Simulation summary

Compound  Symmetry  Functional  Remark  Energy of mixing ΔE$_{mix}$ (reference states: LaTeO and YTeO, both in space group Cmce) [meV per atom]
La$_3$YTe$_4$O$_4$  C2, monoclinic  r2SCAN+rVV10  doubtful: it includes the strain energy of another functional's geometry  5.437